Calculated properties

Calculations on Br-substituted a-InGaZnO4 (initially bare, 6.0 O nm⁻² replaced, 2 Br for each) (1.16 nm^2 surface supercell) with RPBE//r2SCAN+rVV10 (remark: a rebuilt layer, which a real surface needn't reach; one patch of a glass that a learned potential made) yield a shift of the vacuum level from the unmodified surface (against the potential deep in the slab) of 0.65 eV.